Computed values

Sc3Pd2Al3Ga in P-6 by r2SCAN+SOC → D(E) averaged from about 0.2 eV below to about 0.2 eV above EF 0.546 states/eV per atom
CoPtPd2Si5 in P3m1, No. 156 by DFT (PBEsol) → D(E) averaged from about 0.2 eV below to about 0.2 eV above EF 0.386 states/eV per atom
Hf2CoSi2 in C2/m, No. 12, +1.5% isotropic strain within the (001) plane by DFT-LDA → D(E) averaged from about 0.2 eV below to about 0.2 eV above EF 0.670 states/eV per atom
Mn2PdNi6 in C2/m by LDA (VWN) → D(E) averaged from about 0.2 eV below to about 0.2 eV above EF 1.548 states/eV per atom, spin polarization around the Fermi energy -10.54 %, maximum atom-resolved spin moment 3.171 μB
Fe2Co in P-3m1, No. 164, +2.4% biaxial strain parallel to (0001), zero out-of-plane strain by TM → D(E) averaged from about 0.2 eV below to about 0.2 eV above EF 0.491 states/eV per atom, Fermi velocity averaged over the Fermi surface 5.062 10⁵ m/s, spin polarization around the Fermi energy -38.54 %, maximum atom-resolved spin moment 2.589 μB
Mo2Si in P-31m, +1.5% biaxial strain in the (0001) plane by DFT (PBEsol) → D(E) averaged from about 0.2 eV below to about 0.2 eV above EF 0.448 states/eV per atom, energy relative to the unstrained structure 3.035 meV per atom, average in-plane stress (tensile positive) 2.071 GPa
VZnBi in I4/mmm, No. 139 by rSCAN (remark: doubtful: the average over energy may be far from the value at the Fermi level itself, and can even change the other way) → D(E) averaged from about 0.2 eV below to about 0.2 eV above EF 0.653 states/eV per atom
ordered Ta0.8Nb0.2Mo in P4/mmm, No. 123, shear strain of +1.5% between the [100] and [001] directions by DFT (r2SCAN) → D(E) averaged from about 0.2 eV below to about 0.2 eV above EF 0.647 states/eV per atom, energy relative to the unstrained structure 0.407 meV per atom, shearing stress 0.721 GPa